Computed values

r2SCAN+rVV10 run on Nb in No. 194, (10-10) facet, 4.7 Å thick layer finished: surface formation energy = 2.45 J m-2 [lab value: Nb (Im-3m): mean surface energy 2.1 J/m² (high temperature, printed temperature unit doubtful)]